Calculated properties

According to r2SCAN and r2SCAN+rVV10, AuBa₂N (space group R3̄m, #166) has an ε_s of 30.4.